Crystal & System & Theory & Remark & Result \\
\hline
B4 ZnO & pair made of a vacancy on the zinc sublattice and substitutional gallium on the zinc site, charge state -1 & r2SCAN & - & Bader charge of one Zn atom 4.0 Å from the defect center 1.27 e; average partial charge from Bader analysis of 2 zinc atoms 4.2 Å away from the defect center 1.27 e; average partial charge from Bader analysis of 2 zinc atoms 4.6 Å away from the defect center 1.28 e \\
bare a-InGaZnO4 & surface Zn atom (bonded to 3 O, and to F of the adsorbate; 1.6 Å below the adsorbate-free surface's top heavy atom) beside intact adsorbed BF3, adsorbed at an areal density of 0.86/nm² & r2SCAN on r2SCAN+rVV10 geometries & one small patch, and a learned potential made the glass & Bader charge on Zn in the ground state 1.35 e; net Bader charge of the core-ionized zinc atom, core-hole charge included 1.95 e \\